Calculations on the reaction Ru(tmm)(CO)3* → Ru(CO)3* + tmm* on Ru(0001) precovered with 3.8 NH per nm² (1.59 nm² cell, tmm: trimethylenemethane) with r2SCAN+rVV10//rev-vdW-DF2 (remark: the same calculation in rev-vdW-DF2 missed its lab check on clean surfaces' barriers; the barrier may be too high, as the path starts above the reactants' lowest state; DFT didn't follow the whole path; the clean surface's value is doubtful) yield a change in transition-state energy from the clean surface, with both energies relative to the gas of 1.14 eV. Calculations on an ordered monolayer of the phosphonic acid C12H11O3P (R-PO(OH)2 → RPO3H* + H*, R = biphenyl-4-yl, H* on a surface anion) on clean alpha-Al2O3 (0001) (2.56 molecules per nm², 1 per cell) with r2SCAN+rVV10 on rev-vdW-DF2 geometries (remark: this kind of calculation missed its lab check; such changes were mostly too negative; protons moved, so the layer isn't quite the equation's product; includes a rearrangement of the surface) yield a ΔWF upon coating (vacuum-level offset, band bending not included) of -0.58 eV. Calculations on the reaction O-H* + AlEt3 → O-AlEt2* + C2H6 (AlEt3 = triethylaluminium) on methylated a-SiO2 (SiOCH model) with 2.8 Si-CH3 and 1.4 OH per nm² (1.45 nm² cell, gas at 10 Pa) with transition-state theory on HSE06-D3(BJ)//r2SCAN+rVV10 (remark: r2SCAN+rVV10 missed its lab check on sticking probabilities; one patch of a glass that a learned potential made; the slab may have a lower form) yield an Arrhenius activation energy referenced to the adsorbed state at 250 °C of 0.25 eV, a lg(k/s⁻¹) for the reaction starting from the adsorbed state, 250 °C of 10.8, a log10(k_−1/s⁻¹) for the reverse step at 250 °C of -4.1 and a log10 γ (γ = reaction probability per collision) at 250 °C of 0.0. Calculations on monoclinic (P21/c) Hf0.5Zr0.5O2 with Gd on 6.25% and Sc on 6.25% of cation sites and compensating vacancies on 3.12% of O sites (stress-free, one quasi-random Hf14Zr14Gd2Sc2O62 cell) with r2SCAN+rVV10 yield an ECN of Gd of 6.8, a mean bond length around Gd of 2.288 Å, an ECN of Hf of 6.5, a mean bond length around Hf of 2.117 Å, an ECN of Zr of 6.5 and a mean bond length around Zr of 2.136 Å. Calculations on the reaction Al(acac)(CH3)* → Al(acac)* + CH3* on Ni(111) (acac: acetylacetonate) with rev-vdW-DF2 (remark: this method puts whole depositions too far uphill) yield a reaction energy at infinite separation of the adsorbed species of 0.05 eV. With LAK on r2SCAN geometries, we obtain for an In atom (with a share of the trapped electrons; neighbours O at 2.17, 2.17, 2.37, 2.47 and 2.56 Å; nearest metal In at 2.79 Å; 3.9 Å from the defect) at an O vacancy holding one H (charge -1; as H on metal; the missing O was bonded to 1 In, 1 Ga and 1 Zn; nearest metals Ga at 1.9 Å, Zn at 1.9 Å, In at 2.2 Å, In at 3.5 Å and Ga at 3.5 Å) in In-Ga-Zn oxide (amorphous, 2:1:2 metal atomic ratio) (remark: such values missed their lab check, which had only other elements; a learned potential made the glass; it may ionize in a larger cell; metals trap two of the electrons, and in HSE06 such forms are almost never as stable as charge +1) a QCC C_Q for In-115 of -354 MHz and an EFG asymmetry parameter η of 0.59. Calculations on a Zn atom (bonded to 4 O at 1.93 to 2.07 Å) in In-Ga-Zn oxide (amorphous, 1:3:6 metal atomic ratio) (defect-free, quenched sample 3) with HSE06 on r2SCAN geometries (remark: such values missed their lab check; a learned potential made the glass) yield a ⁶⁷Zn NMR quadrupolar coupling parameter C_Q of 16.9 MHz. With HSE06 + Boltzmann transport with a constant relaxation time, we obtain for AgMo6S8 Chevrel phase (r2SCAN structure) (remark: the same calculation in r2SCAN missed its lab check on Hall coefficients for a constant mean free path) an ordinary low-field Hall coefficient RH for B ∥ a at 295 K (negative for electrons) of -3.58 ×10⁻¹⁰ m³/C, a RH (ordinary, B → 0, B ∥ c, T = 295 K, negative if electron-like) of -1.36 ×10⁻¹⁰ m³/C and an ordinary ⟨RH⟩ (295 K, B → 0, orientation average) of -2.84 ×10⁻¹⁰ m³/C. With RPBE//rev-vdW-DF2, we obtain for O(ads) on Mo(110) (remark: the same calculation in rev-vdW-DF2 missed its lab check) a formation energy w.r.t. H2O(g) + H2(g) of -1.41 eV. With optB88-vdW//r2SCAN+rVV10, we obtain for the reaction RuO4 → RuO4* (in which the surface's Si-N bond parts) at a full inhibitor layer of acetylacetone (enol) (bound by Hacac + NH2* → C5H7O2* + NH3; 3.4 per nm²), less one molecule per cell, on amorphous Si3N4, surface groups: 4.3 NH2/nm² + 4.3 NH/nm² (1.16 nm² cell) (remark: not checked against measurements; from a constrained structure, not a true saddle; its edge-sharing tetrahedra may be unusually reactive; one patch of a glass that a learned potential made; other bonds change too; the slab has a lower form) a ΔETS (vs. separated reactants) of 3.61 eV, a barrier height measured from the adsorbed state of 4.30 eV and a ΔETS, inhibited minus uninhibited surface, each at its best site of 3.42 eV. With r2SCAN+rVV10//rev-vdW-DF2, we obtain for the reaction SiClN(C(CH3)(NCH3))(CH3)* → SiN(C(CH3)(NCH3))(CH3)* + Cl* on Ni-terminated δ-Ni2Si(100) (axes b < a < c) (remark: the same calculation in rev-vdW-DF2 missed its lab check; the surface itself rearranges) a reaction barrier measured from the adsorbed reactant of 0.30 eV. Calculations on a Co substitutional on Ga (Co_Ga) in wurtzite gallium nitride (charge 0, spin 2, about Cs symmetry, nucleus: Ga with 4 N at 1.94 to 1.95 Å, 3.18 Å from the atom with the most spin, mean of 2 alike, the higher in isotropic coupling's size of 2 such) with DD-PBE0 on HSE06 geometries (remark: the isotropic part lacks core polarization) yield a gallium-69 contact hyperfine constant of 6.81 MHz and a b(⁶⁹Ga) (axial hf term, A∥ = a + 2b) of 1.47 MHz. With r2SCAN ΔSCF on r2SCAN+rVV10 geometries, we obtain for a C atom (bonded to 3 H and C; one of 2 alike) of intact adsorbed iPrOH on bare Si(100), with buckled dimers (p(2×2)) (coverage 0.85 per nm²) a C 1s core-level binding energy (CLBE, from the surface's pre-adsorption vacuum level, aligned to one measured peak) of 290.54 eV. Calculations on a free-standing 2.98 nm thick (0001) film of WC (P-6m2) (21 atomic layers, both faces W-terminated, 300 K, current along [1-100]) with PBEsol + non-self-consistent spin-orbit coupling on rescaled r2SCAN geometries (remark: not checked against measurements) yield a ballistic conductance normalised to width of 12.8 G₀/nm, an area-normalized ballistic conductance of 0.333 ×10¹⁵ S/m², a (G_bal/A)/(G_bal/A)_bulk of 1.12 and a conductivity relative to bulk at the same constant relaxation time of 1.08. Calculations on the gas-phase reaction InH2Et → InHEt + H with PBE0-D3(BJ) (remark: not checked against measurements) yield a reaction enthalpy for bond cleavage at 298 K of 284.2 kJ mol⁻¹ and an entropy of reaction at 298 K and 1 bar of 113 J/(mol K). With r2SCAN+rVV10, we obtain for AlN (wurtzite), Cr content 16.7% of cation sites (stress-free, one quasi-random Al40Cr8N48 cell, single domain) (remark: not checked against measurements; the gap is narrow, which makes responses unsure) a piezoelectric tensor element e33 of 1.65 C m⁻², a piezoelectric tensor element e31 of -0.50 C m⁻², a piezoelectric tensor element e15 of -0.16 C m⁻² and an effective thin-film piezoelectric coefficient e31,f of -1.28 C m⁻².